crystal & space group & case & method & result \\
\hline
UO2F2 & - & sheet & PBEsol+U & electron affinity 5.03 eV \\
Sr2Au2Al intermetallic & #43 & (100) surface, film thickness 8.1 Å & r²SCAN & DOS within ~0.2 eV of EF 0.472 states/eV per atom \\